tetragonal KMnSe2 in I-4m2 by HSE06 → magnetic moment 1.00 μB per atom
orthorhombic Sc2AlN3 in Pmmm by PET-OMAD-S (machine-learned potential) → bulk modulus 214 GPa
tetragonal Ga2GeS in I-42d by r2SCAN (remark: without LO-TO splitting) → highest zone-center phonon 299 cm⁻¹
hexagonal BaMgSe2 in P63/mmc by r2SCAN → hole mass (harmonic mean over directions) 0.395 m_e
tetragonal Nb2Ni2GeSi in P4mm by PBEsol+DMFT → theoretical band gap 0.00 eV
Ta2O5 in Cmmm, at 4.5 GPa by HSE06+BSE → binding energy of the lowest direct exciton 0.509 eV, refractive index at 589 nm with excitons 2.360; vs experiment: Ta2O5 (phase not stated) at ambient pressure: refractive index = 2.24 (single crystal, at 514.5 nm)
cubic Ag4HF3 in Pm-3m by PET-MAD-S 1.6+D3(BJ) (machine-learned potential) → elastic constant C11 106.4 GPa, elastic constant C12 64.08 GPa, elastic constant C44 -7.96 GPa
SrSbAs2 in C2/m by r2SCAN+D3(BJ) → formation energy -0.65 eV per atom
tetragonal Ba4LiZn in P4/mmm by HSE06 (remark: without LO-TO splitting) → highest zone-center phonon 225 cm⁻¹
rhombohedral Rb2KAu3Sb2 in R-3m, at 2 GPa by PBEsol → volume 29.1 Å³ per atom
tetragonal AuMg2GaO4 in I-42m by LDA → density of states within about 0.2 eV of the Fermi level 0.147 states/eV per atom
orthorhombic Ca2MgPAs in Cmc21, biaxial ε_∥ = +2.4%, (010) plane by PBEsol → lowest optical phonon at the zone centre (negative if imaginary) 90.87 cm⁻¹, mean electronic relative permittivity 8.764, long-wavelength refractive index (mean over directions) 2.961
tetragonal BaNi2P2 in I4/mmm by HSE12 (remark: doubtful: it relaxed to a cell whose proportions differ from the given one's by over 8%) → density of states within about 0.2 eV of the Fermi level 0.407 states/eV per atom
HfTaSi in P4/nmm by LDA → formation energy -0.69 eV per atom
monoclinic sodium metaantimonite in C2/c by r2SCAN → static dielectric constant 18.0
orthorhombic GaAlB2As4 in Amm2 by MACE-MPA-0+D3(BJ) (machine-learned potential) → lowest optical phonon at the zone centre (negative if imaginary) 73.18 cm⁻¹
orthorhombic La2Ir2Zn in Immm, same cell size and shape as La2Ni2Zn by HSE06 → density of states within about 0.2 eV of the Fermi level 0.575 states/eV per atom
monoclinic In3AsS3 in Cm by HSE06 → formation energy -0.55 eV per atom
InAlPAs in Pmm2, on the lattice of InGaPAs by PBEsol+D3(BJ) → theoretical smallest direct gap 0.813 eV
tetragonal Cu2InAlS4 in I-42m, -4.5% strain along the [001] axis, no transverse cell relaxation by PBEsol → energy relative to the unstrained cell 13.75 meV/atom, uniaxial stress, positive in tension -5.187 GPa
rhombohedral In2Al5N4As3 in R3m by MACE-MPA-0 (machine-learned potential) (remark: doubtful: it relaxed to a cell whose proportions differ from the given one's by over 8%) → formation energy -0.60 eV per atom
monoclinic Ta2Mo in C2/m by LDA (VWN) → density of states within about 0.2 eV of the Fermi level 0.943 states/eV per atom, mean Fermi velocity 4.824 10⁵ m/s
rhombohedral ordered HgSe0.75Te0.25 in R3m by SCAN → theoretical band gap 0.00 eV
tetragonal LiCd2AlSe4 in I-4 by SevenNet-l3i5 (machine-learned potential) → formation energy -0.86 eV per atom
monoclinic LaY2Cu3O6 in C2/m by DD-r2SCANH → theoretical band gap 4.45 eV
rhombohedral ordered Ba0.5Sr0.5F in R-3m, biaxial ε_∥ = +3%, (0001) plane by PBEsol → lowest optical phonon at the zone centre (negative if imaginary) 71.04 cm⁻¹
AgInSnTeSe3 in P1 by HSE06 → theoretical band gap 1.50 eV
tetragonal BeMg2ZnS4 in P-42m by PBEsol → electron effective mass 0.25 electron masses
tetragonal SnNb2GaSb2 in P-4m2 by PET-OMat-S (machine-learned potential) → elastic constant C44 71.02 GPa, Poisson's ratio (Hill average) 0.262, longitudinal speed of sound in a polycrystal 4.809 km/s, transverse speed of sound in a polycrystal 2.732 km/s, elastic Debye temperature 329.0 K
monoclinic SnPbGe3Si3 in Pm, biaxial ε_∥ = +2%, (001) plane by HSE06 → volume 25.7 Å³ per atom
tetragonal Ga4P2AsSb in P-4m2 by HSE06 → theoretical band gap 1.27 eV
RhB2 in Pmmn by WC → theoretical band gap 0.00 eV